| Compound | Space group | Functional | Result |
|---|---|---|---|
| β-Sr2GeN2 | - | r2SCAN | interband part of Im ε(ω) at a photon energy of 0.5 eV 17; interband part of Im ε(ω) at a photon energy of 0.75 eV 6.0; interband part of Im ε(ω) at a photon energy of 1 eV 2.0; interband part of Im ε(ω) at a photon energy of 1.25 eV 0.71; interband part of Im ε(ω) at a photon energy of 1.5 eV 0.85; interband part of Im ε(ω) at a photon energy of 2 eV 1.9 |
| tetragonal Sr2Ir4AlSi3 | P-4m2, no. 115 | r2SCAN | interband part of Im ε(ω) at a photon energy of 0.5 eV 54; interband part of Im ε(ω) at a photon energy of 0.75 eV 46; interband part of Im ε(ω) at a photon energy of 1 eV 31; interband part of Im ε(ω) at a photon energy of 1.25 eV 27; interband part of Im ε(ω) at a photon energy of 1.5 eV 20; interband part of Im ε(ω) at a photon energy of 2 eV 15 |
| orthorhombic TiPd3Sn | Cmcm, no. 63 | r2SCAN | interband part of Im ε(ω) at a photon energy of 3 eV 22; interband part of Im ε(ω) at a photon energy of 5 eV 7.2 |
| monoclinic Sn3Te2S | C2/c, no. 15 | r²SCAN+rVV10 | interband part of Im ε(ω) at a photon energy of 0.5 eV 7.7; interband part of Im ε(ω) at a photon energy of 0.75 eV 17; interband part of Im ε(ω) at a photon energy of 1 eV 26; interband part of Im ε(ω) at a photon energy of 1.25 eV 38; interband part of Im ε(ω) at a photon energy of 1.5 eV 45; interband part of Im ε(ω) at a photon energy of 2 eV 44 |
| Ca2NiO4 | I4/mmm | r²SCAN+U | interband part of Im ε(ω) at a photon energy of 3 eV 3.5; interband part of Im ε(ω) at a photon energy of 5 eV 2.1 |
| tetragonal La2Pd4InAl3 | P-4m2, no. 115 | r2SCAN | interband part of Im ε(ω) at a photon energy of 3 eV 5.4; interband part of Im ε(ω) at a photon energy of 5 eV 6.0 |
| hexagonal Ti4SnGeN2 | P-6m2, no. 187 | r2SCAN | interband part of Im ε(ω) at a photon energy of 0.5 eV 55; interband part of Im ε(ω) at a photon energy of 0.75 eV 55; interband part of Im ε(ω) at a photon energy of 1 eV 32; interband part of Im ε(ω) at a photon energy of 1.25 eV 20; interband part of Im ε(ω) at a photon energy of 1.5 eV 19; interband part of Im ε(ω) at a photon energy of 2 eV 19 |
| tetragonal TaRu3Ga2 | P4/mmm, no. 123 | r2SCAN | interband part of Im ε(ω) at a photon energy of 0.5 eV 21; interband part of Im ε(ω) at a photon energy of 0.75 eV 8.8; interband part of Im ε(ω) at a photon energy of 1 eV 8.1; interband part of Im ε(ω) at a photon energy of 1.25 eV 11; interband part of Im ε(ω) at a photon energy of 1.5 eV 11; interband part of Im ε(ω) at a photon energy of 2 eV 19 |
| rhombohedral Ba3Pd2Ag | R-3c, no. 167 | r2SCAN | interband part of Im ε(ω) at a photon energy of 0.5 eV 17; interband part of Im ε(ω) at a photon energy of 0.75 eV 18; interband part of Im ε(ω) at a photon energy of 1 eV 21; interband part of Im ε(ω) at a photon energy of 1.25 eV 13; interband part of Im ε(ω) at a photon energy of 1.5 eV 13; interband part of Im ε(ω) at a photon energy of 2 eV 7.7 |
| rhombohedral In2Nb3S6 | R32, no. 155 | r²SCAN+rVV10 | interband part of Im ε(ω) at a photon energy of 0.5 eV 4.0; interband part of Im ε(ω) at a photon energy of 0.75 eV 5.2; interband part of Im ε(ω) at a photon energy of 1 eV 3.1; interband part of Im ε(ω) at a photon energy of 1.25 eV 1.3; interband part of Im ε(ω) at a photon energy of 1.5 eV 3.9; interband part of Im ε(ω) at a photon energy of 2 eV 9.2 |
| tetragonal HfAu4Zn3 | P4/mmm, no. 123 | r2SCAN | interband part of Im ε(ω) at a photon energy of 0.5 eV 104; interband part of Im ε(ω) at a photon energy of 0.75 eV 48; interband part of Im ε(ω) at a photon energy of 1 eV 33; interband part of Im ε(ω) at a photon energy of 1.25 eV 18; interband part of Im ε(ω) at a photon energy of 1.5 eV 14; interband part of Im ε(ω) at a photon energy of 2 eV 14 |
| orthorhombic Ag4Au3Sn | Immm, no. 71 | r2SCAN | interband part of Im ε(ω) at a photon energy of 0.5 eV 56; interband part of Im ε(ω) at a photon energy of 0.75 eV 51; interband part of Im ε(ω) at a photon energy of 1 eV 37; interband part of Im ε(ω) at a photon energy of 1.25 eV 26; interband part of Im ε(ω) at a photon energy of 1.5 eV 19; interband part of Im ε(ω) at a photon energy of 2 eV 7.8 |